First-principles data

Fm-3m TiN(100)/F-43m LuNiSb(110); r2SCAN+rVV10; shortest film–substrate distance 2.41 Å; interface dipole Δ -1.03 eV
P4mm PbTiO3(100) on Pn-3m Cu2O(110); r2SCAN+rVV10; shortest film–substrate distance 1.87 Å